First-principles data

When the reaction O-SiH(NMe2)2* + N2O → O-Si(NMe2)2(OH)* + N2 (oxidant's insertion; following O-H* + SiH(NMe2)3 → O-SiH(NMe2)2* + HNMe2; the grafted Si is bonded to one O of the surface) on α-cristobalite SiO2(101) with 4.9 single silanols per nm² (1.63 nm² cell) is calculated with rev-vdW-DF2//r2SCAN+rVV10 (remark: not checked against measurements), the adsorption energy before reaction (negative if bound) is -0.28 eV, the reaction energy (from the separated reactants to the separated products) is -3.65 eV, the reaction energy (from the separated reactants to the separated products, at the best site found) is -3.87 eV, the reaction energy (from the separated reactants to the adsorbed products, before desorption) is -3.79 eV and the desorption energy of the gaseous product is 0.14 eV.

We ran HSE06-D3(BJ)//r2SCAN+rVV10 on the reaction Si2H6(g) → Si2H5* + H* (dissociative adsorption) at two neighbouring rebonded atoms at a step's foot (bare Si and bare Si) on H-covered Si(001)-(2×1) with rebonded SB step edges, apart from the reacting sites (surface supercell of 4.73 nm²) (remark: not checked against measurements) and found that its adsorption energy before reaction (negative if bound) is -0.61 eV and its reaction energy (from the separated reactants to the product) is -2.80 eV.